Simulation summary

tetragonal Mn$_2$BiCl in P4mm was studied in vdW-DF-cx (remark: doubtful), where its electronic density of states near the Fermi level (within about 0.4 eV) equals 0.656 states/eV per atom. Within PBE, FePt3Co2 in Pmmm (remark: doubtful: the average over energy may be far from the value at the Fermi level itself, and can even change the other way) is found to have an electronic density of states near the Fermi level (within about 0.4 eV) of 1.072 states/eV per atom and a spin polarisation in the vicinity of the Fermi level of -55.89 %. monoclinic NbMoGe$_2$Si$_2$ in Pm was studied in r²SCAN, where its electronic density of states near the Fermi level (within about 0.4 eV) equals 0.308 states/eV per atom. Within AM05, cubic NbCo in Pm-3m (ε_[111] = +1%, uniaxial) is found to have an electronic density of states near the Fermi level (within about 0.4 eV) of 1.272 states/eV per atom and a maximum atom-resolved spin moment of 1.020 μ_B. trigonal Sn$_3$C$_2$Ge in P3m1 (2 GPa) was studied in rVV10 (remark: doubtful), where its electronic density of states near the Fermi level (within about 0.4 eV) equals 0.212 states/eV per atom. monoclinic RuCo$_2$NiSi$_8$ in Cm ([010], [001] shear strain component = +2.25%) was studied in r2SCAN+rVV10, where its electronic density of states near the Fermi level (within about 0.4 eV) equals 0.329 states/eV per atom. orthorhombic HfTa$_2$NbO$_8$ in Imm2 (-0.8% biaxial strain parallel to (100)) was studied in r²SCAN, where its electronic density of states near the Fermi level (within about 0.4 eV) equals 0.276 states/eV per atom, its E(ε) − E(0) equals 2.736 meV atom⁻¹ and its average in-plane stress (tensile positive) equals -4.535 GPa. Within PW91, orthorhombic ZrAlFe$_4$ in Pmma (FM state) is found to have an electronic density of states near the Fermi level (within about 0.4 eV) of 0.844 states/eV per atom, a spin polarisation in the vicinity of the Fermi level of -3.36 % and a maximum atom-resolved spin moment of 1.739 μ_B. trigonal In$_3$Al$_3$N$_4$As$_2$ in P3m1 (-0.75% biaxial strain parallel to (0001)) was studied in PBEsol, where its electronic density of states near the Fermi level (within about 0.4 eV) equals 0.077 states/eV per atom, its E(ε) − E(0) equals 1.159 meV atom⁻¹ and its average in-plane stress (tensile positive) equals -1.447 GPa. trigonal InB$_2$N$_3$ in P3m1 was studied in WC (remark: doubtful: the average over energy may be far from the value at the Fermi level itself, and can even change the other way), where its electronic density of states near the Fermi level (within about 0.4 eV) equals 0.201 states/eV per atom. Within PBE, monoclinic HfZrNb$_2$O$_8$ in P2/m is found to have an electronic density of states near the Fermi level (within about 0.4 eV) of 0.639 states/eV per atom. trigonal PtSSe in P-3m1 (P-3m1 site ordering, fraction of unlike pairs = 25%) was studied in r²SCAN, where its electronic density of states near the Fermi level (within about 0.4 eV) equals 0.151 states/eV per atom. orthorhombic Ca$_4$Mg$_7$Zn in Amm2 was studied in PBE+D3(BJ), where its electronic density of states near the Fermi level (within about 0.4 eV) equals 0.659 states/eV per atom. Ta$_3$AlC$_2$ MAX phase was studied in PBEsol, where its electronic density of states near the Fermi level (within about 0.4 eV) equals 0.197 states/eV per atom. Within rVV10, tetragonal MnFe$_2$Sn in P4/mmm (fixed MnFe$_2$Al cell) is found to have an electronic density of states near the Fermi level (within about 0.4 eV) of 0.950 states/eV per atom, a spin polarisation in the vicinity of the Fermi level of 34.54 % and a maximum atom-resolved spin moment of 2.546 μ_B. Within PBE, MnFeCo in I4mm is found to have an electronic density of states near the Fermi level (within about 0.4 eV) of 1.411 states/eV per atom and a maximum atom-resolved spin moment of 1.816 μ_B.